1. Co4Pt5Cu (P4/mmm), +2% biaxial strain in the (001) plane: GAM density of states within about 0.2 eV of the Fermi energy 1.078 states/eV per atom, spin polarization around the Fermi energy -74.07 %, largest atomic spin magnetic moment 2.106 Bohr magnetons
2. rhombohedral Cr2CuIO6 (R3, #146): r²SCAN atomic volume 10.9 A^3/atom
3. tetragonal Cd3FeIr4 (P4/mmm, #123): HSE (remark: without LO-TO splitting) highest optical phonon frequency at Γ 233 cm⁻¹
4. tetragonal CoIn8La2 (P4/mmm, #123): HSE computed band gap Eg 0.00 eV